Computed values

Within r²SCAN, Cs2TlCuF6 (space group Fm-3m) is found to have a calculated band gap of 0.78 eV.
C12H10Li2O6 (space group C2/c) was studied in r2SCAN+rVV10, where its elastic constant (C46) equals 0.5 GPa.